Calculated properties

Calculations on PtRh2O5 (C2/c) with DFT-r2SCAN yield a ρ of 9.13 g/cc, a decomposition energy (negative if stable) of 135 meV/atom, an E_coh per atom of 4.55 eV per atom and a D(EF) of 0.10 per eV per atom.
Calculations on RaSnCl6 (R-3) with r2SCAN+rVV10 yield a magnetic moment of 0.0 Bohr magnetons per atom.
Calculations on Ca4YO(BO3)3 (yttrium calcium oxoborate) (Cm) with DFT-HSE06 yield a calculated energy band gap of 6.2 eV.
With DFT-r2SCAN, we obtain for PdPtTe4 (P-3m1) an exothermicity of the O2 uptake reaction of 3.00 eV per molecule and a relative mass taken up as O2 in the first step of 5.3 %.
Calculations on Cs2NbVBr6 (P-3m1) with r2SCAN+U yield a ρ of 4.37 g/cc.
Calculations on LaYAl2O6 (C2/c) (nonmagnetic calculation) with DFT-PBE yield a ρ of 4.58 g/cc and an E_coh per atom of 6.68 eV per atom.
Calculations on CaThAs2S2 (Pm) with DFT-PBE yield a ΔEf of -1.5 eV per atom.
With r2SCAN+rVV10, we obtain for Cs2ThCl6 (P-3m1) a ρ of 4.01 g/cc, a decomposition energy (negative if stable) of -80 meV/atom and an E_coh per atom of 4.32 eV per atom.